Compound, Space group, Functional, Remark, ΔH_f [eV/atom], lab value
SrIn5O8, F-43m, vdW-DF-cx, doubtful: it includes the strain energy of another functional's geometry, -1.85, -
Bi₂Te₃, C2/m, PBEsol+D3(BJ), -, -0.18, Bi2Te3 (R-3m): formation enthalpy = -77.4 kJ/mol (298 K)
GeC, R3m, DFT-LDA, doubtful: it includes the strain energy of another functional's geometry, 0.43, -
Ni₇Cr, Fm3̄m, RPA@PBEsol, doubtful: it includes the strain energy of another functional's geometry, 0.06, -